Task: estimate the MACE-MPA-0 (machine-learned potential) result for SnGe3 (space group P3m1) (+1% uniaxial strain along [0001]).
Answer: total energy per atom referenced to zero strain 0.804 meV per atom and uniaxial stress (tension positive) 0.974 GPa

Q: What does GGA-PBE give for monoclinic Sc$_5$AlN$_6$ (space group C2/m) (+1% strain along [100], no Poisson relaxation)?
A: The total energy per atom referenced to zero strain is 1.347 meV per atom and the uniaxial stress (tension positive) is 4.234 GPa.

Task: estimate the MACE-MPA-0 (machine-learned potential) result for δ3-molybdenum mononitride (+2% strain along [0001], no Poisson relaxation) (remark: doubtful).
Answer: total energy per atom referenced to zero strain 9.908 meV per atom and uniaxial stress (tension positive) 15.66 GPa

Task: estimate the SevenNet-l3i5+D3(BJ) (machine-learned potential) result for monoclinic Mo$_4$S$_4$SeTe$_3$ (space group Cm) ((100) plane strained biaxially by -0.8%).
Answer: total energy per atom referenced to zero strain 1.484 meV per atom and average of the two in-plane principal stresses (tension taken as positive) -1.490 GPa

Q: What does rigid-ion Morse (force field) give for Sr2CaO3 (space group P-3m1) (-1.2% biaxial strain in the (0001) plane)?
A: The total energy per atom referenced to zero strain is 1.891 meV per atom and the average of the two in-plane principal stresses (tension taken as positive) is -1.642 GPa.

Task: estimate the PET-OMAD-S (machine-learned potential) result for rhombohedral ordered InP$_{0.75}$As$_{0.25}$ (space group R3m) ((0001) plane strained biaxially by -2%).
Answer: total energy per atom referenced to zero strain 8.794 meV per atom and average of the two in-plane principal stresses (tension taken as positive) -2.717 GPa

Task: estimate the PET-OMat-S (machine-learned potential) result for rhombohedral ScVC$_2$ (space group R-3m) ((10-10) plane strained biaxially by +2.4%).
Answer: total energy per atom referenced to zero strain 16.38 meV per atom and average of the two in-plane principal stresses (tension taken as positive) 10.03 GPa

Task: estimate the GGA-PBEsol result for orthorhombic BaSrZr$_2$O$_6$ (space group Amm2) ((100) plane strained biaxially by -3%).
Answer: total energy per atom referenced to zero strain 32.70 meV per atom and average of the two in-plane principal stresses (tension taken as positive) -12.85 GPa